{"compound": "orthorhombic Nb2Cr6Sn", "space_group": "Immm", "method": "r2SCAN", "electronic DOS in a window of about ±0.4 eV centered on the Fermi energy [states/eV per atom]": 0.754, "Nb8Sn–Cr8Sn mixing energy (I4/mmm endmembers as reference) [meV atom⁻¹]": 22.74}
{"compound": "CaBe2Ge2-type ThCo2P2", "system": "substitutional arsenic on the phosphorus site (4-fold site), substituted fraction x = 1/12", "method": "vdW-DF2", "substitution energy E_sub [eV]": 0.9}
{"compound": "BaMgS2", "system": "(001)-oriented slab, roughly 9 angstroms thick, using the ordered phase's crystallographic axes, outermost barium atoms replaced by strontium", "method": "LDA", "ionization potential [eV]": 4.9}
{"compound": "monoclinic SrCa5Se6", "space_group": "C2/m", "system": "(010) face, slab thickness = 12.6 Å", "method": "HISS", "calculated E_gap [eV]": 3.1}
{"compound": "MgSc3Au2", "space_group": "Pmc21", "method": "r2SCAN", "electronic DOS in a window of about ±0.4 eV centered on the Fermi energy [states/eV per atom]": 0.627}
{"compound": "TlHBr2", "space_group": "I4/mcm", "system": "(100) surface, 3.7 Å film", "method": "TASK", "ionization potential [eV]": 6.8}
{"compound": "monoclinic CrAl5", "space_group": "C2/c", "system": "substitutional manganese on the chromium site, substituted fraction x = 1/6", "method": "PBEsol", "remark": "doubtful", "total spin magnetic moment of the cell [Bohr magnetons]": 0.591, "largest local spin magnetic moment μ_spin [Bohr magnetons]": 0.854}
{"compound": "TlCl2Br", "space_group": "Cm", "system": "sheet, 1 layer", "method": "vdW-DF-cx", "remark": "doubtful", "ionization potential [eV]": 7.4}
{"compound": "tetragonal SrRuSn3", "space_group": "I4mm", "system": "(100) face, slab thickness = 4.8 Å", "method": "PET-OMat-S (machine-learned potential)", "surface energy γ [J/m^2]": 0.7}
{"compound": "tetragonal Ag8In", "space_group": "I4/mmm", "system": "(100) face, slab thickness = 8.7 Å", "method": "PBEsol", "E_vac − E_F [eV]": 4.4}
{"compound": "monoclinic Sr3CaPd4Cu2Ge6", "space_group": "Cm", "method": "PET-OMat-S (machine-learned potential)", "volume per atom [Å^3/atom]": 21}
{"compound": "monoclinic Pd7Al3", "space_group": "C2/m", "system": "(110) face, slab thickness = 15.4 Å", "method": "vdW-DF3-opt1", "electronic DOS in a window of about ±0.2 eV centered on the Fermi energy [states/eV per atom]": 0.348}
{"compound": "6R-TaSe2", "space_group": "R3m", "system": "substitutional titanium on the tantalum site (site 1 of 2), substituted fraction x = 1/8", "method": "rVV10", "remark": "doubtful: the cells may differ in a second way, such as a distortion that only some of them made, so their differences needn't come from the stated change", "substitution energy E_sub [eV]": -1.1}
{"compound": "tetragonal Gd2BiO2", "space_group": "I4/mmm", "system": "(100) face, slab thickness = 7.7 Å", "method": "r2SCAN", "remark": "doubtful", "E_vac − E_F [eV]": 3.1}
{"compound": "tetragonal CoTi2Ge2", "space_group": "P4/mbm", "method": "r²SCAN+rVV10", "electronic DOS in a window of about ±0.2 eV centered on the Fermi energy [states/eV per atom]": 0.519}
{"compound": "wurtzite BP", "system": "substitutional tin on the boron site, 4.17% Sn doping", "method": "HSE06", "calculated largest energy gap near the Fermi level [eV]": 1.440, "calculated gap between the highest occupied and lowest unoccupied levels [eV]": 0.000, "experiment": "undoped BP (F-43m): band gap = 2.0 eV (298 K)"}
{"compound": "cubic PdIn2", "space_group": "Fm-3m", "system": "(111) face, slab thickness = 7.3 Å", "method": "HSE06", "remark": "doubtful: it includes the strain energy of another functional's geometry", "surface energy γ [J/m^2]": 0.8}
{"compound": "monoclinic LuSc3H4O4Se4", "space_group": "Cm", "method": "HSE06", "ΔE_f [eV/atom]": -2.0}
{"compound": "rhombohedral NiB4", "space_group": "R-3m", "system": "(11-20) face, slab thickness = 5.8 Å", "method": "PBEsol", "E_vac − E_F [eV]": 5.3}
{"compound": "tetragonal SnSe", "space_group": "I4/mmm", "method": "HSE06", "remark": "doubtful: it includes the strain energy of another functional's geometry", "ΔE_f [eV/atom]": -0.4, "experiment": "SnSe (Pnma): formation enthalpy = -21.7 kcal/mol, or -0.471 eV/atom (298 K, hot-zone calorimetry)"}
{"compound": "triclinic Sc6Al2PO11", "space_group": "P1", "system": "distant pair", "method": "HSE06", "calculated largest energy gap near the Fermi level [eV]": 2.986, "calculated gap between the highest occupied and lowest unoccupied levels [eV]": 2.986}
{"compound": "Ag4In", "space_group": "I4/m", "system": "Li substituting for Ag, 6.25% Li", "method": "vdW-DF2", "remark": "doubtful", "electronic DOS in a window of about ±0.4 eV centered on the Fermi energy [states/eV per atom]": 0.300}
{"compound": "rhombohedral Sr6Ga5N", "space_group": "R-3c", "system": "neutral strontium monovacancy, 24-site supercell", "method": "PBEsol", "electronic DOS in a window of about ±0.4 eV centered on the Fermi energy [states/eV per atom]": 0.374}
{"compound": "trigonal Sc3Pt2Ag3", "space_group": "P31m", "system": "neutral silver-on-platinum antisite, 24-atom supercell, elemental reference states", "method": "r²SCAN+SOC", "remark": "doubtful: it includes the strain energy of another functional's geometry", "E_f [eV]": 2.0}